| Formula | Space group | System | Theory | Remark | Result | experiment |
|---|---|---|---|---|---|---|
| InBN2 | P-4m2 | - | PBEsol on HSE06 bands + SOC | - | μ_n (directional avg., T = 300 K) 695.3 cm2/V·s; μ_e,ab (300 K) 715.1 cm2/V·s; electron mobility (∥ c, 300 K) 655.8 cm2/V·s; μ_n (∥ stress, 300 K) 655.8 cm2/V·s; mean electron mobility transverse to the applied stress at 300 K 715.1 cm2/V·s; hole mobility at 300 K averaged over x, y and z 80.91 cm2/V·s | - |
| ScGa2AlN4 | Amm2 | uniaxial strain ∥ [100]: +0.75% | PBEsol on HSE06 bands + SOC | - | μ_n (directional avg., T = 300 K) 1082 cm2/V·s; μ_n (∥ stress, 300 K) 1166 cm2/V·s; mean electron mobility transverse to the applied stress at 300 K 1040 cm2/V·s; hole mobility at 300 K averaged over x, y and z 34.48 cm2/V·s; hole mobility along the stress direction at 300 K 11.83 cm2/V·s; μ_p (⊥ stress, avg., 300 K) 45.81 cm2/V·s | - |
| ScInAl2N4 | R3m | +1% biaxial strain in the (0001) plane | PBEsol on HSE06 bands + SOC | - | μ_n (directional avg., T = 300 K) 133.3 cm2/V·s; mean electron mobility in the plane of strain at 300 K 147.5 cm2/V·s; electron mobility μ_⊥ (perpendicular to the strained plane, T = 300 K) 104.8 cm2/V·s; hole mobility at 300 K averaged over x, y and z 87.72 cm2/V·s; ⟨μ_h⟩ in the strained plane (300 K) 40.13 cm2/V·s; μ_p normal to the strained plane at 300 K 182.9 cm2/V·s | - |
| AlSiP | R3m | +0.75% biaxial strain in the (11-20) plane | PBEsol on HSE06 bands + SOC | - | μ_n (directional avg., T = 300 K) 319.7 cm2/V·s; mean electron mobility in the plane of strain at 300 K 367.2 cm2/V·s; electron mobility μ_⊥ (perpendicular to the strained plane, T = 300 K) 224.9 cm2/V·s; hole mobility at 300 K averaged over x, y and z 319.4 cm2/V·s; ⟨μ_h⟩ in the strained plane (300 K) 133.6 cm2/V·s; μ_p normal to the strained plane at 300 K 691.2 cm2/V·s | - |
| SrSnTe2 | R-3m | - | PBEsol on HSE06 bands + SOC | - | μ_n (directional avg., T = 300 K) 129.7 cm2/V·s; μ_e,ab (300 K) 166.5 cm2/V·s; electron mobility (∥ c, 300 K) 56.03 cm2/V·s; hole mobility at 300 K averaged over x, y and z 81.01 cm2/V·s; hole mobility within the (001) plane at 300 K 86.45 cm2/V·s; hole mobility μ_h along [001] at 300 K 70.13 cm2/V·s | - |
| In2GaP3 | I-4m2 | at 2 GPa | PBEsol on HSE06 bands + SOC | - | μ_n (directional avg., T = 300 K) 2857 cm2/V·s; μ_e,ab (300 K) 2967 cm2/V·s; electron mobility (∥ c, 300 K) 2638 cm2/V·s; hole mobility at 300 K averaged over x, y and z 277.6 cm2/V·s; hole mobility within the (001) plane at 300 K 293.8 cm2/V·s; hole mobility μ_h along [001] at 300 K 245.4 cm2/V·s | - |
| HfZrS4 | P-3m1 | - | PBEsol on HSE06 bands + SOC | - | μ_n (directional avg., T = 300 K) 19.16 cm2/V·s; μ_e,ab (300 K) 26.86 cm2/V·s; electron mobility (∥ c, 300 K) 3.765 cm2/V·s; mean electron mobility in the plane of strain at 300 K 26.86 cm2/V·s; electron mobility μ_⊥ (perpendicular to the strained plane, T = 300 K) 3.765 cm2/V·s; hole mobility at 300 K averaged over x, y and z 24.33 cm2/V·s | - |
| CaMg2AsSb | P3m1 | - | PBEsol on HSE06 bands + SOC | - | μ_n (directional avg., T = 300 K) 92.35 cm2/V·s; μ_e,ab (300 K) 124.1 cm2/V·s; electron mobility (∥ c, 300 K) 28.93 cm2/V·s; hole mobility at 300 K averaged over x, y and z 133.7 cm2/V·s; hole mobility within the (001) plane at 300 K 168.5 cm2/V·s; hole mobility μ_h along [001] at 300 K 63.95 cm2/V·s | - |
| B4P2AsSb | Amm2 | at 5 GPa | PBEsol on HSE06 bands + SOC | doubtful | μ_n (directional avg., T = 300 K) 791.3 cm2/V·s; hole mobility at 300 K averaged over x, y and z 2501 cm2/V·s | - |
| MgZnO2 | P4/mmm | uniaxial strain ∥ [110]: -1% | PBEsol on HSE06 bands + SOC | - | μ_n (directional avg., T = 300 K) 321.3 cm2/V·s; μ_n (∥ stress, 300 K) 326.8 cm2/V·s; mean electron mobility transverse to the applied stress at 300 K 318.5 cm2/V·s | - |
| GeSi2 | P3m1 | +2.4% uniaxial strain along [0001] | PBEsol on HSE06 bands + SOC | doubtful | μ_n (directional avg., T = 300 K) 683.3 cm2/V·s; μ_n (∥ stress, 300 K) 855.1 cm2/V·s; mean electron mobility transverse to the applied stress at 300 K 597.4 cm2/V·s; hole mobility along the stress direction at 300 K 771.1 cm2/V·s | - |
| KGeAs | R3m | - | PBEsol on HSE06 bands + SOC | - | μ_n (directional avg., T = 300 K) 1431 cm2/V·s; μ_e,ab (300 K) 1737 cm2/V·s; electron mobility (∥ c, 300 K) 818.7 cm2/V·s; hole mobility at 300 K averaged over x, y and z 116.0 cm2/V·s; hole mobility within the (001) plane at 300 K 41.97 cm2/V·s; hole mobility μ_h along [001] at 300 K 264.0 cm2/V·s | - |
| InGaSSe | R3m | - | PBEsol on HSE06 bands + SOC | - | μ_n (directional avg., T = 300 K) 590.2 cm2/V·s; μ_e,ab (300 K) 551.4 cm2/V·s; electron mobility (∥ c, 300 K) 667.8 cm2/V·s; mean electron mobility in the plane of strain at 300 K 551.4 cm2/V·s; electron mobility μ_⊥ (perpendicular to the strained plane, T = 300 K) 667.8 cm2/V·s; hole mobility at 300 K averaged over x, y and z 79.25 cm2/V·s | - |
| ZnO | P42/mnm | - | PBEsol on HSE06 bands + SOC | - | μ_n (directional avg., T = 300 K) 369.9 cm2/V·s; μ_e,ab (300 K) 341.8 cm2/V·s; electron mobility (∥ c, 300 K) 425.9 cm2/V·s; μ_n (∥ stress, 300 K) 425.9 cm2/V·s; mean electron mobility transverse to the applied stress at 300 K 341.8 cm2/V·s | ZnO (P63mc): electron mobility = 190 cm²/(V s) (9e+16 carriers per cm³, 298 K, Hall mobility, n-type, before plasma treatment, van der Pauw); ZnO (hexagonal, P63mc): electron mobility = 150 cm²/(V s) (single crystal, 9.3e+16 carriers per cm³, in the basal plane, Hall mobility, hydrothermal, n-type); ZnO (wurtzite, P63mc): electron mobility = 170 cm²/(V s) (single crystal, along c, 300 K, Hall mobility) |
| TiSiC2 | P63mc | - | PBEsol on HSE06 bands + SOC | doubtful | μ_n (directional avg., T = 300 K) 346.0 cm2/V·s; μ_e,ab (300 K) 517.7 cm2/V·s; electron mobility (∥ c, 300 K) 2.646 cm2/V·s; mean electron mobility in the plane of strain at 300 K 260.2 cm2/V·s; electron mobility μ_⊥ (perpendicular to the strained plane, T = 300 K) 517.7 cm2/V·s | - |
| B1 CdS | - | uniaxial strain ∥ [111]: +1% | PBEsol on HSE06 bands + SOC | doubtful | μ_n (directional avg., T = 300 K) 191.9 cm2/V·s; μ_n (∥ stress, 300 K) 193.6 cm2/V·s; mean electron mobility transverse to the applied stress at 300 K 191.1 cm2/V·s | unstrained CdS (P63mc): electron mobility = 0.034 m²/(V s) (300 K, pure) |
| Ba2STe | R-3m | - | PBEsol on HSE06 bands + SOC | - | μ_n (directional avg., T = 300 K) 42.29 cm2/V·s; μ_e,ab (300 K) 42.80 cm2/V·s; electron mobility (∥ c, 300 K) 41.26 cm2/V·s | - |
| AgAlS2 | R-3m | ε_biax = -1% in the (0001) plane | PBEsol on HSE06 bands + SOC | - | μ_n (directional avg., T = 300 K) 197.3 cm2/V·s; mean electron mobility in the plane of strain at 300 K 197.1 cm2/V·s; electron mobility μ_⊥ (perpendicular to the strained plane, T = 300 K) 197.7 cm2/V·s; hole mobility at 300 K averaged over x, y and z 33.48 cm2/V·s; ⟨μ_h⟩ in the strained plane (300 K) 39.13 cm2/V·s; μ_p normal to the strained plane at 300 K 22.18 cm2/V·s | - |
| ScIn2AlN4 | Cmmm | uniaxial strain ∥ [001]: -1% | PBEsol on HSE06 bands + SOC | - | μ_n (directional avg., T = 300 K) 714.5 cm2/V·s; μ_n (∥ stress, 300 K) 740.0 cm2/V·s; mean electron mobility transverse to the applied stress at 300 K 701.8 cm2/V·s; hole mobility at 300 K averaged over x, y and z 70.15 cm2/V·s; hole mobility along the stress direction at 300 K 69.69 cm2/V·s; μ_p (⊥ stress, avg., 300 K) 70.38 cm2/V·s | - |
| BiP3 | R3 | - | PBEsol on HSE06 bands + SOC | - | μ_n (directional avg., T = 300 K) 47.58 cm2/V·s; μ_e,ab (300 K) 39.58 cm2/V·s; electron mobility (∥ c, 300 K) 63.60 cm2/V·s | - |
| ZrOsIrAl | F-43m | - | PBEsol on HSE06 bands + SOC | - | μ_n (directional avg., T = 300 K) 150.6 cm2/V·s; hole mobility at 300 K averaged over x, y and z 1562 cm2/V·s | - |
| ZnS | P6222 | - | PBEsol on HSE06 bands + SOC | - | μ_n (directional avg., T = 300 K) 412.7 cm2/V·s; μ_e,ab (300 K) 390.7 cm2/V·s; electron mobility (∥ c, 300 K) 456.8 cm2/V·s; hole mobility at 300 K averaged over x, y and z 63.36 cm2/V·s; hole mobility within the (001) plane at 300 K 58.18 cm2/V·s; hole mobility μ_h along [001] at 300 K 73.72 cm2/V·s | ZnS (phase not stated): electron mobility = 0.014 m²/(V s) (300 K, highest observed), hole mobility = 10 cm²/(V s) (single crystal, 300 K), hole mobility = 10 cm²/(V s) (300 K, high-purity); ZnS (wurtzite, P63mc): electron mobility = 165 cm²/(V s) (along c, drift mobility); ZnS (α, wurtzite, P63mc): electron mobility = 165 cm²/(V s) (in the basal plane) |
| wurtzite ZnSe | P63mc | +5.4% shear strain between [11-20] and [1-100] | PBEsol on HSE06 bands + SOC | - | μ_n (directional avg., T = 300 K) 741.6 cm2/V·s; hole mobility at 300 K averaged over x, y and z 84.56 cm2/V·s | unstrained ZnSe (F-43m): hole mobility = 28 cm²/(V s) (298 K); unstrained ZnSe (sphalerite, F-43m): electron mobility = 540 cm²/(V s) (298 K) |
| CdI2-type HfSe2 | - | uniaxial strain ∥ [11-20]: -1.6% | PBEsol on HSE06 bands + SOC | - | μ_n (directional avg., T = 300 K) 44.03 cm2/V·s; μ_n (∥ stress, 300 K) 75.48 cm2/V·s; mean electron mobility transverse to the applied stress at 300 K 28.31 cm2/V·s; hole mobility at 300 K averaged over x, y and z 108.9 cm2/V·s; hole mobility along the stress direction at 300 K 170.0 cm2/V·s; μ_p (⊥ stress, avg., 300 K) 78.36 cm2/V·s | HfSe2 (P-3m1): electron mobility = 1.589 cm²/(V s) (single crystal, Hall mobility, n-type, iodine-transported crystal, Hall effect) |